{"compound": "clean GaAs(110)", "system": "C atom (bonded to 3 H and Al; one of 2 alike) of intact adsorbed AlMe3, surface coverage 0.74 nm⁻²", "method": "r2SCAN+rVV10", "r(C-H) [Å]": 1.09, "r(C-Al) [Å]": 1.95, "vertical distance above the highest heavy atom of the adsorbate-free surface [Å]": 3.3}
{"compound": "hydroxylated (111)-oriented slab of bixbyite In2O3 with 3.4 bridged OH groups per nm²", "system": "C atom (in C2H6In; bonded to 3 H and In; C-In 2.17 Å) of the adsorbed product of the step O-H* + InMe3 → O-InMe2* + CH4, surface coverage 0.56 nm⁻²", "method": "r2SCAN+rVV10", "remark": "the product may have lower forms", "r(C-H) [Å]": 1.09, "vertical distance above the highest heavy atom of the adsorbate-free surface [Å]": 2.4}
{"compound": "NH2-, OH- and NH-terminated amorphous Si2N2O (1.7, 3.4 and 3.4 per nm², respectively)", "system": "C atom (bonded to H, O and C, and to N of the surface) of intact adsorbed butanal, surface coverage 0.85 nm⁻²", "method": "r2SCAN+rVV10", "remark": "one small patch, and a learned potential made the glass; the surface is metastable, as it has a lower form", "r(C-H) [Å]": 1.10, "r(C-O) [Å]": 1.42, "d_C-C [Å]": 1.51, "adsorbate–surface C–N bond length [Å]": 1.47, "vertical distance above the highest heavy atom of the adsorbate-free surface [Å]": 0.3}
{"compound": "amorphous HfO2 surface at a coverage of 6.7 OH per nm²", "system": "C atom (bonded to 3 H and F) of intact adsorbed CH3F, surface coverage 0.84 nm⁻²", "method": "r2SCAN+rVV10", "remark": "one small patch, and a learned potential made the glass", "r(C-H) [Å]": 1.09, "r(C-F) [Å]": 1.42, "vertical distance above the highest heavy atom of the adsorbate-free surface [Å]": -1.1}
{"compound": "bare Pd(111)", "system": "C atom (in C2H5; bonded to 2 H and C, and to Pd of the surface) of the adsorbed product of the step ZnEt2 → ZnEt* + Et*, coverage 0.95 per nm²", "method": "r2SCAN+rVV10", "remark": "the product may have lower forms", "r(C-H) [Å]": 1.09, "d_C-C [Å]": 1.51, "adsorbate–surface C–Pd bond length [Å]": 2.04, "vertical distance above the highest heavy atom of the adsorbate-free surface [Å]": 2.2}
{"compound": "Ir(111) (clean surface)", "system": "C atom (bonded to H and 2 C, and to Ir of the surface) of intact adsorbed (1,5-cyclooctadiene)(ethylcyclopentadienyl)iridium, surface coverage 0.63 nm⁻²", "method": "r2SCAN+rVV10", "remark": "partly dissociated, with a bond stretched by over 18%", "r(C-H) [Å]": 1.12, "min. C-C bond distance [Å]": 1.49, "longest C–C bond [Å]": 1.52, "adsorbate–surface C–Ir bond length [Å]": 2.14, "vertical distance above the highest heavy atom of the adsorbate-free surface [Å]": 2.2}
{"compound": "Si(100)-(2×1), with one OH and one H on each dimer, and every OH on the same side of the row", "system": "C atom (in a molecule with no bond to the surface; bonded to 3 H and C; one of 2 alike) of intact adsorbed acetone, coverage 0.85 per nm²", "method": "r2SCAN+rVV10", "remark": "the surface is metastable, as it has a lower form; at best metastable, as a reacted form is lower", "r(C-H) [Å]": 1.09, "d_C-C [Å]": 1.49, "vertical distance above the highest heavy atom of the adsorbate-free surface [Å]": 2.4}
{"compound": "Ta(110) (clean surface)", "system": "C atom (in C6H14NSi; bonded to H, N and 2 C; one of 2 alike) of reacted SiH3(NiPr2) (split into C6H14NSi (on Ta) and 3 × H (on Ta)), surface coverage 0.81 nm⁻²", "method": "r2SCAN+rVV10", "remark": "other products may be lower", "r(C-H) [Å]": 1.10, "r(C-N) [Å]": 1.48, "d_C-C [Å]": 1.52, "vertical distance above the highest heavy atom of the adsorbate-free surface [Å]": 4.0}
{"compound": "(0001) face of SiC (4H polytype) bearing one OH per uppermost Si atom", "system": "C atom (bonded to 3 H and C; one of 2 alike) of intact adsorbed AlMe2(OiPr), surface coverage 1.02 nm⁻²", "method": "r2SCAN+rVV10", "remark": "an idealized termination", "r(C-H) [Å]": 1.09, "d_C-C [Å]": 1.52, "vertical distance above the highest heavy atom of the adsorbate-free surface [Å]": 3.0}
{"compound": "(100)-oriented Si0.5Ge0.5 with a bare surface (tilted dimers, p(2×2) superstructure)", "system": "C atom (in CH3; bonded to 3 H, and to Si of the surface) of reacted InMe3 (split into CH3In (on Ge and Si), CH3 (on Ge) and CH3 (on Si)), surface coverage 0.82 nm⁻²", "method": "r2SCAN+rVV10", "remark": "one random arrangement of the alloy; other products may be lower", "r(C-H) [Å]": 1.09, "adsorbate–surface C–Si bond length [Å]": 1.88, "vertical distance above the highest heavy atom of the adsorbate-free surface [Å]": 1.3}
{"compound": "bare Rh(111)", "system": "C atom (in C2H5N; bonded to 2 H and N, and to Rh of the surface) of the adsorbed product of the step NMe2* → MeN=CH2* + H* (earlier: NMe2 is adsorbed alone), coverage 1.01 per nm²", "method": "r2SCAN+rVV10", "remark": "the product may have lower forms", "r(C-H) [Å]": 1.10, "r(C-N) [Å]": 1.44, "adsorbate–surface C–Rh bond length [Å]": 2.06, "vertical distance above the highest heavy atom of the adsorbate-free surface [Å]": 2.0}
{"compound": "hydroxylated rutile SnO2(110), 4.7 OH_t and 4.7 OH_b per nm²", "system": "C atom (in CH4GaO; bonded to 3 H and Ga) of the adsorbed product of the step O-GaMe2* + H2O → O-GaMe(OH)* + CH4 (earlier: GaMe3 binds at O-H and loses Me as CH4), surface coverage 0.78 nm⁻²", "method": "r2SCAN+rVV10", "remark": "the product may have lower forms", "r(C-H) [Å]": 1.09, "r(C-Ga) [Å]": 1.94, "vertical distance above the highest heavy atom of the adsorbate-free surface [Å]": 2.3}